Calculated properties

Pbcn CaNb2O6(010) on I-42d SiO2(110)
functional: r2SCAN+rVV10 with HSE06 band edges
valence band offset of CaNb2O6 with respect to SiO2: 0.31 eV
conduction band offset of CaNb2O6 with respect to SiO2: -2.23 eV

crystalline Ti3Zr on amorphous HfO2 with 7 O/nm² between them
functional: DFT (r2SCAN)
remark: a learned potential made the glass
Φm of the separated electrode: 3.552 eV
ideal work of separation with unrelaxed surfaces: 3.288 J/m2

In0.375Al0.25Ga0.375N/InxAl1−xN (x = 0.3125) heterostructure, strained to In0.25Ga0.75N (0001)
functional: HSE06 with spin–orbit coupling
conduction band offset of In0.3125Al0.6875N with respect to In0.375Al0.25Ga0.375N: 0.479 eV
calculated bandgap of In0.375Al0.25Ga0.375N: 2.325 eV
calculated bandgap of In0.3125Al0.6875N: 2.962 eV

monolayer TiS3 on As(0001)
functional: r2SCAN+rVV10
work of separation without relaxation: 0.303 J/m2
interlayer distance: 3.299 Å
contact work function: 4.540 eV
vacuum-level shift ΔE_vac upon sheet adsorption: 0.500 eV

4H-SiC (0001)/In interface
functional: r2SCAN with HSE06 band edges
remark: this method failed its lab check
Ec − EF at the interface: 1.24 eV
EF − Ev at the interface: 1.90 eV
measured: In on SiC (6H): Schottky barrier for electrons = 0.84 eV (300 K, n-type, I-V)

α-CdP2 (100)/γ-Bi2MoO6 (100)
functional: r2SCAN+rVV10
work of separation W_sep: 0.65 J/m2
minimum interfacial distance: 2.22 Å
interfacial dipole shift: -0.21 eV

cubic GaSb (110) on top of zinc-blende ZnTe (110)
functional: r2SCAN+rVV10 with HSE06 band edges
valence band offset of GaSb with respect to ZnTe: 0.79 eV
measured: the interface of GaSb with ZnTe: valence band offset = 0.34 eV (GaSb's edge is the higher, (110) face, crystalline ZnTe on GaSb(110), photoemission)

AlxGa1−xAs (x = 0.8125)/GaAs1−xPx (x = 0.1875) heterostructure, strained to GaAs (001)
functional: HSE06 with spin–orbit coupling
conduction band offset of GaAs0.8125P0.1875 with respect to Al0.8125Ga0.1875As: -0.091 eV
valence band offset of Al0.8125Ga0.1875As with respect to GaAs0.8125P0.1875: -0.416 eV
calculated bandgap of Al0.8125Ga0.1875As: 1.967 eV
calculated bandgap of GaAs0.8125P0.1875: 1.459 eV

Co3Cr gate on a-SiO2
functional: r2SCAN with HSE06 band edges
remark: a learned potential made the glass; doubtful
EF − Ev at the interface: 5.026 eV

Si (110)/TaGe2 interface
functional: r2SCAN with HSE06 band edges
Ec − EF at the interface: 0.53 eV
EF − Ev at the interface: 0.59 eV

α-BiTaO4 (010)/tetragonal SnO2 (101)
functional: r2SCAN+rVV10
work of separation W_sep: 1.04 J/m2
minimum interfacial distance: 2.18 Å
interfacial dipole shift: -2.70 eV

cubic CoSi2 (110)/tetragonal CaHI (001)
functional: r2SCAN+rVV10
minimum interfacial distance: 3.16 Å
interfacial dipole shift: 0.46 eV